Calculated properties

LAK on r2SCAN geometries run on 3C polytype of SiC (F-43m) in which oxygen substitutes for 1.56% of the silicon atoms (7.6×10²⁰ dopants per cm³), periodic neutral dopants on C2v sites, pristine r2SCAN cell, no SOC (remark: not checked against measurements) finished: share of the conduction band edge on O = 0.8 %, spin splitting of the conduction band edge (minority minus majority) = -0.007 eV